Experimentally, Pt (Fm-3m) has a plasma energy of 6.6 eV (300 K, infrared Drude fit). Calculations on fcc Pt with rSCAN yield a Drude plasma energy ħω_p averaged over directions of 8.772 eV and a mean ρ0 × λ over crystal directions of 3.619 10⁻¹⁶ Ω m².